{"formula": "fluorine incorporated in place of oxygen in an amorphous In-Zn-O network (In-to-Zn ratio of 5 to 1)", "case": "O site, d(O–Zn) = 1.86, 1.98 Å and d(O–In) = 2.04 Å in the pristine structure, EF = E_CBM, chemical potentials from ½F2 and ½O2", "xc": "DD-PBE0", "remark": "a learned potential made the glass; not checked against measurements; one site in one model; the ion has left its site, so it's more like an interstitial near a neutral vacancy; includes a lasting rearrangement of the glass", "defect formation energy, q = -1 [eV]": -0.57}
{"formula": "Σ25 (710)[001] symmetric tilt grain boundary in β-Sn", "xc": "GGA-PBEsol", "remark": "the same calculation in r2SCAN missed its lab check; a lower structure may exist; sensitive to the k-points; may depend on the cell's size; the boundary is a wide layer", "grain-boundary energy, γGB [J m⁻²]": 0.209}